Calculated properties

compound; space group; theory; remark; result
potassium thallium zirconium telluride KTlZrTe₃; #11; r2SCAN+rVV10; -; "principal EFG component V_zz at the K site 0.91 ×10²¹ V/m²; quadrupole asymmetry parameter for potassium 0.53; magnitude of C_Q(K) 1.33 MHz; K NQR frequency ν_NQR (highest line) 0.696 MHz; principal EFG component V_zz at the Tl site -6.15 ×10²¹ V/m²; quadrupole asymmetry parameter for thallium 0.33"
lithium yttrium plutonium sulfide Li₂YPuS₄; #10; r²SCAN; -; "magnitude of m_s(Pu) with SOC 4.51 μ_B; spin contribution to the total magnetic moment with SOC 4.84 μB per formula unit"
HfPdGa; P-62c; r²SCAN; -; "mean Bader effective charge Q_B of Hf 1.70 e; mean Bader effective charge Q_B of Pd -1.50 e; mean Bader effective charge Q_B of Ga -0.20 e"
silver vanadium bromide AgVBr₄; #15; r2SCAN+U+rVV10; -; cell volume per atom 26.6 Å3/atom
F1 S2 Sn1 Sr1; #129; r²SCAN; -; "orbital-resolved DOS at E_F for Sr 4d (eV⁻¹ per Sr atom) 0.014; orbital-resolved DOS at E_F for Sn 5s (eV⁻¹ per Sn atom) 0.24; orbital-resolved DOS at E_F for Sn 5p (eV⁻¹ per Sn atom) 0.14; orbital-resolved DOS at E_F for S 3p (eV⁻¹ per S atom) 0.22; orbital-resolved DOS at E_F for F 2p (eV⁻¹ per F atom) 0.004"
intermetallic La₄Pd₁₂Au; #229; r²SCAN; metallic, and in good metals electrons carry most of the heat; "ratio of bulk to shear moduli (K/G) 4.90; v_l 3.86 km s⁻¹; v_t 1.55 km s⁻¹; average speed of sound 1.75 km s⁻¹; Debye temp. 195 K; κ_ph,min 0.54 W/m·K"
Cm2TeI2; R-3m; r2SCAN+rVV10; -; "principal EFG component V_zz at the Te site 1.75 ×10²¹ V/m²; quadrupole asymmetry parameter for tellurium 0.02; principal EFG component V_zz at the I site 0.95 ×10²¹ V/m²; quadrupole asymmetry parameter for iodine 0.31; magnitude of C_Q(I) 15.8 MHz; I NQR frequency ν_NQR (highest line) 4.65 MHz"
rubidium lead cerium sulfide Rb₃Pb₂CeS₆; #12; r2SCAN+rVV10; -; electronic density of states at the Fermi level N(E_F) 0.55 per eV per atom
calcium magnesium nickel oxide CaMg₃₀NiO₃₂; #123; r2SCAN+U; -; K_0 166 GPa
nickel zinc germanide Ni₈ZnGe₂; #12; r²SCAN; -; "bare plasma frequency ω_pl 3.82 eV; root mean square (RMS) electron velocity on the Fermi surface 3.12 ×10⁵ m/s; ρ·λ 11.5 ×10⁻¹⁶ Ω m²; minimum unscreened plasma frequency 3.60 eV; Drude plasma energy (maximum over directions) 4.10 eV; ρλ product along the best axis 10.5 ×10⁻¹⁶ Ω m²"
intermetallic Ru₅Rh; #8; r²SCAN; -; "⟨V_Bader⟩(Ru) 13.5 Å^3; ⟨V_Bader⟩(Rh) 13.8 Å^3"
intermetallic ScTi₂Ir₂; #63; r²SCAN; -; "principal EFG component V_zz at the Sc site -1.64 ×10²¹ V/m²; quadrupole asymmetry parameter for scandium 0.20; magnitude of C_Q(Sc) 8.71 MHz; Sc NQR frequency ν_NQR (highest line) 1.86 MHz"
Nb2PtS6; C2/m; r2SCAN+rVV10; -; mean interband ε″ (800–2500 nm) 3.1
potassium chromium vanadium oxide KCrV₂O₇; #13; r2SCAN+U; -; "computed V(∂E_g^dir/∂V) 0.93 eV; volume scaling exponent of the magnetic moment 0.09; bulk modulus (K) 59.4 GPa"
gold gallium germanide AuGaGe; #216; r²SCAN; -; "n(Au 5d) per atom summed over filled states 9.5; Au 5d-band center vs. E_F (occupied states) -5.84 eV; n(Ga 4s) per atom summed over filled states 1.4; Ga 4s-band center vs. E_F (occupied states) -6.22 eV; n(Ga 4p) per atom summed over filled states 1.9; Ga 4p-band center vs. E_F (occupied states) -4.49 eV"
lead bismuth telluride Pb₄Bi₂Te₇; #166; r2SCAN+rVV10; -; computed E_g 0.84 eV
chromium niobium selenide CrNb₂Se₄; #12; r²SCAN; -; bulk resistivity times mean free path along the axis where the product is largest 126 ×10⁻¹⁶ Ω m²
YAuIn; P63/mmc; r²SCAN; -; "n(Y 4d) per atom summed over filled states 2.2; Y 4d-band center vs. E_F (occupied states) -2.71 eV; n(Au 5d) per atom summed over filled states 9.6; Au 5d-band center vs. E_F (occupied states) -5.05 eV; n(In 5s) per atom summed over filled states 1.2; In 5s-band center vs. E_F (occupied states) -5.69 eV"
zinc iodate; #4; r2SCAN shifted to the HSE06 gap; -; "long-wavelength refractive index 2.00; electronic part of the relative permittivity (ε_el) 3.98; real refractive index (589 nm) 2.05; long-wavelength Δn 0.188; birefringence Δn at 589 nm 0.207; V_d 27"
intermetallic HoNiGa₂; #63; r²SCAN; -; "single-crystal elastic constant C11 191 GPa; single-crystal elastic constant C12 79.0 GPa; single-crystal elastic constant C13 104 GPa; single-crystal elastic constant C22 149 GPa; single-crystal elastic constant C23 47.0 GPa; single-crystal elastic constant C33 175 GPa"
BaSr2(BO3)2; C2/m; r²SCAN; -; "modulus of rigidity (G) 27.8 GPa; Young's modulus 70.2 GPa; transverse contraction ratio 0.26; ρ 4.47 g/cm^3; bulk modulus (K) 39.8 GPa; universal anisotropic index 4.4"
chromium vanadium molybdenum oxide CrVMoO₇; #2; r2SCAN+U; -; "single-crystal elastic constant C45 -4.1 GPa; single-crystal elastic constant C46 5.1 GPa; single-crystal elastic constant C56 0.3 GPa"
Ba3Pt4In2; C2/m; r²SCAN; -; computed E_g 0.00 eV
barium calcium selenide BaCa₂Se₃; #164; r2SCAN+rVV10; -; "effective mass of holes in the a–b plane 0.85 m_e; hole effective mass along c 0.55 m_e"